Computed values

r2SCAN run on InScY2S6 in R3, rhombohedral, evaluated at temperature T = 600 K finished: phononic part of the thermal conductivity for heat flow along the crystallographic a axis = 1.3 W/(m·K), lattice thermal conductivity along the b axis = 1.3 W/(m·K), phonon thermal conductivity parallel to c = 1.4 W/(m·K)
r2SCAN run on MoZnN2 in P63mc, hexagonal, evaluated at temperature T = 300 K finished: phononic part of the thermal conductivity for heat flow along the crystallographic a axis = 24 W/(m·K), lattice thermal conductivity along the b axis = 24 W/(m·K), phonon thermal conductivity parallel to c = 14 W/(m·K)
r2SCAN run on FeAl3Si2 in Pbcn, at 600 K (remark: metallic, and in good metals electrons carry most of the heat; by r2SCAN, their part is 9.9 W/(m K) at 300 K; the lattice part leaves out scattering by electrons, so may be too high) finished: lattice thermal conductivity = 3.1 W/(m·K), lattice thermal conductivity κ_pure of isotopically pure material = 3.1 W/(m·K), polycrystalline lattice thermal conductivity (100 nm grain size) = 2.6 W/(m·K), lattice thermal diffusivity α_L = 1.1 mm²/s, heat capacity at constant volume (C_v) = 2.80 MJ/(m³ K), anharmonic phonon line width in % of frequency (heat-capacity-weighted average) = 3.5
r2SCAN run on CaIn2O4 in Cmcm, at 600 K finished: phononic part of the thermal conductivity for heat flow along the crystallographic a axis = 3.9 W/(m·K), lattice thermal conductivity along the b axis = 3.2 W/(m·K), phonon thermal conductivity parallel to c = 3.0 W/(m·K)
r²SCAN+rVV10 run on Mo2SeS3 in P-6m2, hexagonal, evaluated at temperature T = 300 K finished: lattice thermal conductivity = 56 W/(m·K), lattice thermal conductivity κ_pure of isotopically pure material = 65 W/(m·K), polycrystalline lattice thermal conductivity (100 nm grain size) = 23 W/(m·K), lattice thermal diffusivity α_L = 29 mm²/s, heat capacity at constant volume (C_v) = 1.90 MJ/(m³ K), anharmonic phonon line width in % of frequency (heat-capacity-weighted average) = 0.22
r²SCAN+rVV10 run on BTe in R-3m, rhombohedral, evaluated at temperature T = 300 K finished: phononic part of the thermal conductivity for heat flow along the crystallographic a axis = 76 W/(m·K), lattice thermal conductivity along the b axis = 76 W/(m·K), phonon thermal conductivity parallel to c = 2.9 W/(m·K)
r2SCAN run on La2HfSe5 in Pnma, at 600 K finished: phononic part of the thermal conductivity for heat flow along the crystallographic a axis = 0.61 W/(m·K), lattice thermal conductivity along the b axis = 0.96 W/(m·K), phonon thermal conductivity parallel to c = 0.79 W/(m·K)
r2SCAN run on tugtupite (AlBeNa4Si4O12Cl), evaluated at temperature T = 300 K finished: phononic part of the thermal conductivity for heat flow along the crystallographic a axis = 3.4 W/(m·K), lattice thermal conductivity along the b axis = 3.4 W/(m·K), phonon thermal conductivity parallel to c = 3.0 W/(m·K)
r2SCAN run on Gd2Si2O7 in P21/c, monoclinic, evaluated at temperature T = 300 K finished: lattice thermal conductivity = 4.4 W/(m·K), lattice thermal conductivity κ_pure of isotopically pure material = 4.5 W/(m·K), polycrystalline lattice thermal conductivity (100 nm grain size) = 3.1 W/(m·K), lattice thermal diffusivity α_L = 2.0 mm²/s, heat capacity at constant volume (C_v) = 2.17 MJ/(m³ K), anharmonic phonon line width in % of frequency (heat-capacity-weighted average) = 2.2
r2SCAN run on SnCu3Ba4O9 in Pm-3n, cubic, evaluated at temperature T = 600 K finished: lattice thermal conductivity = 1.9 W/(m·K), lattice thermal conductivity κ_pure of isotopically pure material = 1.9 W/(m·K), polycrystalline lattice thermal conductivity (100 nm grain size) = 1.7 W/(m·K), lattice thermal diffusivity α_L = 0.72 mm²/s, heat capacity at constant volume (C_v) = 2.66 MJ/(m³ K), anharmonic phonon line width in % of frequency (heat-capacity-weighted average) = 6.0
r²SCAN+rVV10 run on SnGe2As3 in C2/m, monoclinic, evaluated at temperature T = 300 K finished: lattice thermal conductivity = 11 W/(m·K), lattice thermal conductivity κ_pure of isotopically pure material = 11 W/(m·K), polycrystalline lattice thermal conductivity (100 nm grain size) = 5.2 W/(m·K), lattice thermal diffusivity α_L = 6.9 mm²/s, heat capacity at constant volume (C_v) = 1.55 MJ/(m³ K), anharmonic phonon line width in % of frequency (heat-capacity-weighted average) = 0.49
r²SCAN+rVV10 run on CuZn2AlTe4 in I-42m, at 600 K finished: phononic part of the thermal conductivity for heat flow along the crystallographic a axis = 5.4 W/(m·K), lattice thermal conductivity along the b axis = 5.4 W/(m·K), phonon thermal conductivity parallel to c = 5.4 W/(m·K)